Compound, System, Functional, Remark, Result
Ti(N(CH3)2)2 adsorbed on Si-terminated TiSi(210) (axes b < c < a), -, r2SCAN+rVV10//rev-vdW-DF2, the same calculation in rev-vdW-DF2 missed its lab check, "formation energy relative to Ti(s), CH4(g), NH3(g) and H2(g) 1.66 eV"
interstitial molecular O2 in amorphous In-Ga-Zn-O with In:Ga:Zn of 1:3:6, "void-adjacent site, q = 0 geometry: triplet O2, no metal bond on one O, d(O–Zn) = 2.43 Å for the other, E_F = E_CBM, referenced to gas-phase O2", HISS, "a learned potential made the glass; not checked against measurements, and a related check on crystals missed; without dispersion; one site in one model", formation energy at charge 0 0.91 eV; formation energy at charge -1 -0.02 eV; formation energy at charge -2 -0.78 eV